{"formula": "fluorinated wurtzite ZnO(10-10), with 11.9 F per nm²", "case": "reaction Zn(CH3)2* → Zn vacancy + Zn(CH3)2(g) at a top Zn atom (originally bonded to 4 F and 1 O), 1.34 nm² cell", "xc": "rev-vdW-DF2//r2SCAN+rVV10", "remark": "not checked against measurements; a state may be metastable; the surface is metastable, as it has a lower form", "energy cost of releasing the etch product from the surface into the gas phase [eV]": 0.87}
{"formula": "clean β-Ga₂O₃(010)", "case": "reaction GaCl3(py)2* + 3 H* (on O) → Ga vacancy holding 3 H + GaCl3(py)2(g) (py = pyridine) at a top Ga atom (originally bonded to 3 O), in-plane supercell area: 1.37 nm2", "xc": "rev-vdW-DF2//r2SCAN+rVV10", "remark": "not checked against measurements; a state may be metastable; crowded by its periodic images; the surface is metastable, as it has a lower form", "energy cost of releasing the etch product from the surface into the gas phase [eV]": 2.50}
{"formula": "(0001) LaF₃", "case": "reaction La(NMe3)* + 3 F* → La vacancy + LaF3(NMe3)(g) at a top La atom (originally bonded to 9 F), in-plane supercell area: 1.33 nm2", "xc": "r2SCAN+rVV10", "remark": "not checked against measurements", "energy cost of releasing the etch product from the surface into the gas phase [eV]": 6.13}
{"formula": "(100) crystal plane of beta-phase ZrF₄, as a surface", "case": "reaction Zr(TMEDA)* + 4 F* → Zr vacancy + ZrF4(TMEDA)(g) (TMEDA = tetramethylethylenediamine) at a top Zr atom (originally bonded to 6 F), in-plane supercell area: 1.54 nm2", "xc": "ωB97M-V//r2SCAN+rVV10", "remark": "not checked against measurements", "energy cost of releasing the etch product from the surface into the gas phase [eV]": 3.61}
{"formula": "(100) surface of β-ZrF₄ with one ZrF₄ unit added", "case": "reaction Zr(acac)2* + 2 F* → ZrF2(acac)2(g) at the added Zr atom (originally bonded to 6 F), in-plane supercell area: 1.54 nm2", "xc": "ωB97M-V//r2SCAN+rVV10", "remark": "not checked against measurements", "energy cost of releasing the etch product from the surface into the gas phase [eV]": 3.00}
{"formula": "MgCl2(10-14)", "case": "reaction Mg(CO)2* + 2 Cl* → Mg vacancy + MgCl2(CO)2(g) at a top Mg atom (originally bonded to 5 Cl), 1.56 nm² cell", "xc": "HSE06-D3(BJ)//r2SCAN+rVV10", "remark": "not checked against measurements; a state may be metastable", "energy cost of releasing the etch product from the surface into the gas phase [eV]": 2.61}
{"formula": "amorphous form of AlF₃", "case": "reaction AlCl3* → Al vacancy + AlCl3(g) at a top Al atom (originally bonded to 5 F), in-plane supercell area: 1.39 nm2", "xc": "HSE06-D3(BJ)//r2SCAN+rVV10", "remark": "not checked against measurements; a state may be metastable; one site of one small amorphous model", "energy cost of releasing the etch product from the surface into the gas phase [eV]": 3.09}
{"formula": "amorphous form of AlOF", "case": "reaction AlI* + 2 F* → Al vacancy + AlF2I(g) at a top Al atom (originally bonded to 4 F and 2 O), on a reconstructed surface, cell area 1.39 nm²", "xc": "ωB97M-V//r2SCAN+rVV10", "remark": "not checked against measurements; one site of one small amorphous model", "energy cost of releasing the etch product from the surface into the gas phase [eV]": 5.47}
{"formula": "bare a-HfO₂ slab", "case": "reaction Hf(CH3COO)4* + 4 H* (on O) → Hf vacancy holding 4 H + Hf(CH3COO)4(g) at a top Hf atom (originally bonded to 5 O), in-plane supercell area: 1.19 nm2", "xc": "RPBE//r2SCAN+rVV10", "remark": "not checked against measurements; a state may be metastable; crowded by its periodic images; one patch of a glass that a learned potential made", "energy cost of releasing the etch product from the surface into the gas phase [eV]": -0.28}
{"formula": "(100) LiF", "case": "reaction Li(hfac)* → Li vacancy + Li(hfac)(g) at a top Li atom (originally bonded to 5 F), in-plane supercell area: 1.18 nm2", "xc": "RPBE//r2SCAN+rVV10", "remark": "not checked against measurements", "energy cost of releasing the etch product from the surface into the gas phase [eV]": 1.11}
{"formula": "(011̄2) InF₃", "case": "reaction In(NMe2)2* + F* → In vacancy + InF(NMe2)2(g) at a top In atom (originally bonded to 6 F), in-plane supercell area: 1.17 nm2", "xc": "rev-vdW-DF2//r2SCAN+rVV10", "remark": "not checked against measurements", "energy cost of releasing the etch product from the surface into the gas phase [eV]": 4.17}
{"formula": "fluorinated monoclinic ZrO2(-111), with 18.0 F per nm²", "case": "reaction Zr(OCH3)2* + 2 F* → Zr vacancy + ZrF2(OCH3)2(g) at a top Zr atom (originally bonded to already come out onto the surface, 6.4 Å from its site, and has 6 F), in a rebuilt form of the surface, 1.33 nm² cell", "xc": "RPBE//r2SCAN+rVV10", "remark": "not checked against measurements; includes a rearrangement of the surface; the surface has many rebuilt forms, and lower ones may exist; the surface is metastable, as it has a lower form", "energy cost of releasing the etch product from the surface into the gas phase [eV]": -1.25}
{"formula": "fluorinated α-Al₂O₃ (0001) surface with an F coverage of 10.2 nm⁻²", "case": "reaction Al(C2H5)* + 2 F* → Al vacancy + AlF2(C2H5)(g) at a top Al atom (originally bonded to 3 F and 3 O), on a reconstructed surface, cell area 1.37 nm²", "xc": "rev-vdW-DF2//r2SCAN+rVV10", "remark": "not checked against measurements; a state may be metastable; the starting site has a lower form; the surface has many rebuilt forms, and lower ones may exist", "energy cost of releasing the etch product from the surface into the gas phase [eV]": 4.03}
{"formula": "(101̄0) LaCl₃", "case": "reaction LaH3* → La vacancy + LaH3(g) at a top La atom (originally bonded to 8 Cl), in-plane supercell area: 1.96 nm2", "xc": "r2SCAN+rVV10", "remark": "not checked against measurements", "energy cost of releasing the etch product from the surface into the gas phase [eV]": 5.54}
{"formula": "ScF3(100) at its fivefold site", "case": "reaction Sc(Me2amd)3* → Sc vacancy + Sc(Me2amd)3(g) (Me2amd = N,N'-dimethylacetamidinate) at a top Sc atom (originally bonded to 5 F), 1.62 nm² cell", "xc": "r2SCAN+rVV10", "remark": "not checked against measurements; a state may be metastable; includes a rearrangement of the surface; the vacancy's form may be peculiar to r2SCAN+rVV10", "energy cost of releasing the etch product from the surface into the gas phase [eV]": 4.55}
{"formula": "amorphous form of HfOF₂", "case": "reaction Hf(hfac)* + 3 F* → Hf vacancy + HfF3(hfac)(g) at a top Hf atom (originally bonded to 6 F), in-plane supercell area: 1.39 nm2", "xc": "r2SCAN+rVV10", "remark": "not checked against measurements; a state may be metastable; one site of one small amorphous model", "energy cost of releasing the etch product from the surface into the gas phase [eV]": 3.13}
{"formula": "(101̄4) NiCl₂", "case": "reaction Ni(NMe2)* + Cl* → Ni vacancy + NiCl(NMe2)(g) at a top Ni atom (originally bonded to 5 Cl), in-plane supercell area: 1.44 nm2", "xc": "RPBE//r2SCAN+rVV10", "remark": "not checked against measurements", "energy cost of releasing the etch product from the surface into the gas phase [eV]": 1.09}
{"formula": "(101̄4) CoCl₂", "case": "reaction Co(PEt3)* + 2 Cl* → Co vacancy + CoCl2(PEt3)(g) at a top Co atom (originally bonded to 5 Cl), in-plane supercell area: 1.49 nm2", "xc": "r2SCAN+rVV10", "remark": "not checked against measurements; another spin state is close in energy", "energy cost of releasing the etch product from the surface into the gas phase [eV]": 2.82}
{"formula": "(011̄2) GaF₃ at the fivefold site", "case": "reaction Ga(Me2amd)* + 2 F* → Ga vacancy + GaF2(Me2amd)(g) (Me2amd = N,N'-dimethylacetamidinate) at a top Ga atom (originally bonded to 5 F), in-plane supercell area: 2.01 nm2", "xc": "r2SCAN+rVV10", "remark": "not checked against measurements", "energy cost of releasing the etch product from the surface into the gas phase [eV]": 5.58}
{"formula": "(100) surface of δ-ZnCl₂", "case": "reaction Zn(CH3CN)2* + 2 Cl* → Zn vacancy + ZnCl2(CH3CN)2(g) at a top Zn atom (originally bonded to 4 Cl), in-plane supercell area: 1.82 nm2", "xc": "RPBE//r2SCAN+rVV10", "remark": "not checked against measurements; a state may be metastable", "energy cost of releasing the etch product from the surface into the gas phase [eV]": 0.19}
{"formula": "In₂O₃(111) (bixbyite, Ia-3, fluorinated surface, 3.4 F/nm²)", "case": "reaction In(Me2amd)3* → In vacancy + In(Me2amd)3(g) (Me2amd = N,N'-dimethylacetamidinate) at a top In atom (originally bonded to 3 O and 3 F), in-plane supercell area: 1.78 nm2", "xc": "ωB97M-V//r2SCAN+rVV10", "remark": "not checked against measurements; a state may be metastable", "energy cost of releasing the etch product from the surface into the gas phase [eV]": 3.83}
{"formula": "fluorinated anatase TiO₂(101) carrying 10.3 F/nm²", "case": "reaction Ti(hfac)3* + F* → Ti vacancy + TiF(hfac)3(g) at a top Ti atom (originally bonded to 4 O and 2 F), in-plane supercell area: 1.16 nm2", "xc": "RPBE//r2SCAN+rVV10", "remark": "not checked against measurements; a state may be metastable; crowded by its periodic images; the last uptake includes an O atom's return to its site", "energy cost of releasing the etch product from the surface into the gas phase [eV]": -1.29}
{"formula": "amorphous form of HfF₄", "case": "reaction Hf(PMe3)2* + 4 F* → Hf vacancy + HfF4(PMe3)2(g) at a top Hf atom (originally bonded to 6 F), in-plane supercell area: 1.39 nm2", "xc": "rev-vdW-DF2//r2SCAN+rVV10", "remark": "not checked against measurements; a state may be metastable; one site of one small amorphous model", "energy cost of releasing the etch product from the surface into the gas phase [eV]": 2.46}
{"formula": "Ru(0001) with a single adatom", "case": "reaction RuCl2(CO)* → RuCl2(CO)(g) at the added Ru atom (originally bonded to 3 Ru), in-plane supercell area: 1.57 nm2", "xc": "r2SCAN+rVV10", "remark": "not checked against measurements; a state may be metastable; another spin state is close in energy", "energy cost of releasing the etch product from the surface into the gas phase [eV]": 4.74}